First-principles data

Task: estimate the HSE06-D3//r2SCAN+rVV10 result for AlMe3 adsorbed on amorphous SiO2 with 4.1 F per nm² (coverage 0.69 per nm², intact) (remark: not checked against measurements; one small patch, and a learned potential made the glass; the surface is metastable, as it has a lower form; at best metastable, as a reacted form is lower in r2SCAN+rVV10).
Answer: ΔE_ads relative to ½ Al2(CH3)6(g) -0.10 eV

Q: What does RPBE-D3(0) on r2SCAN+rVV10 geometries give for one H2O molecule on free-standing monolayer h-BN with a triangular nine-atom hole (six B and three N) whose 9 rim atoms each carry one H (remark: r2SCAN+rVV10 missed its lab check on the few such cases measured)?
A: The adsorption energy (in its physisorption well on the way in, negative if bound) is -0.480 eV, the energy at the in-pore minimum relative to the free gas is -0.48 eV and the adsorption energy (in its physisorption well on the way out, negative if bound) is -0.390 eV.

Q: What does rev-vdW-DF2//r2SCAN+rVV10 give for AlCl3 adsorption on GaN(0001) with Cl coverage of three quarters relative to the top Ga atoms (adsorbed without dissociation, 0.95/nm²) (remark: not checked against measurements; the slab has an unscreened polarization field)?
A: The adsorption energy with respect to 1/2 Al2Cl6(g) is 0.14 eV.

Q: What does RPBE-D3//r2SCAN+rVV10 give for AlMe2Cl adsorbed on Si(100)-(2×1), with one NH2 and one H on each dimer, and every NH2 on the same side of the row (adsorbed without dissociation, 0.85/nm²) (remark: not checked against measurements)?
A: The binding energy relative to ½ (Me2AlCl)2 in the gas phase (negative = more stable than the free molecule) is -0.88 eV.